Calculated properties

r2SCAN run on zinc selenide (ZnSe) (F-43m, cubic), 30° Shockley partials, Burgers vector 1/6⟨112⟩, line along ⟨110⟩, glide plane (111), lowest core structure found, dipole array with cores 19 Å apart (remark: the same calculation in HSE06 missed its lab check) finished: highest occupied level relative to the bulk VBM, over both cores (bulk band gap 1.88 eV) = 0.57 eV, lowest unoccupied state above the bulk valence band maximum, over both dislocation cores, for a bulk band gap of 1.88 eV = 1.77 eV
HSE06 on r2SCAN geometries run on Ge (Fd-3m, cubic), perfect dislocation of 60° character, Burgers vector 1/2⟨110⟩, line along ⟨110⟩, glide plane (111), core structure: glide set, with a 5/7 ring and its core atoms paired along the line, dipole array with cores 20 Å apart (remark: this method missed its lab check; the cell has little or no gap, so it may not be converged) finished: energy of the highest occupied state above the bulk valence band maximum, for a bulk band gap of 0.77 eV = 0.15 eV, lowest unoccupied state above the bulk valence band maximum, for a bulk band gap of 0.77 eV = 0.31 eV
r2SCAN run on Si (Fd-3m, cubic), 30° Shockley partials, Burgers vector 1/6⟨112⟩, line along ⟨110⟩, glide plane (111), core structure: glide set, with its core atoms paired along the line, dipole array with cores 18 Å apart (remark: the same calculation in HSE06 missed its lab check) finished: energy of the highest occupied state above the bulk valence band maximum, for a bulk band gap of 0.77 eV = 0.14 eV, lowest unoccupied state above the bulk valence band maximum, for a bulk band gap of 0.77 eV = 0.73 eV
dielectric-dependent r2SCAN hybrid on r2SCAN geometries run on indium phosphide (InP) (F-43m, cubic), interstitial Frank partial, Burgers vector 1/3⟨111⟩, line along ⟨110⟩, fault plane (111), lowest core structure found, dipole array with cores 21 Å apart (remark: the same calculation in HSE06 missed its lab check; the cell has little or no gap, so it may not be converged) finished: highest occupied level relative to the bulk VBM, over both cores (bulk band gap 1.5 eV) = 0.85 eV, lowest unoccupied state above the bulk valence band maximum, over both dislocation cores, for a bulk band gap of 1.5 eV = 1.30 eV